crystal & system & method & remark & stable charge state across the a-InGaZnO$_{4}$ band gap [e] \\
\hline
near-interface oxygen vacancy in a-Al$_{2}$O$_{3}$/a-InGaZnO$_{4}$ & in the amorphous InGaZnO$_{4}$, 2.5 Å away from interface 2 & HSE06 & one site in one model; shallow levels aren't counted; the defect moves or rebonds away from this site; a lower state of another sort isn't counted; a lower structure may be missing & 2 \\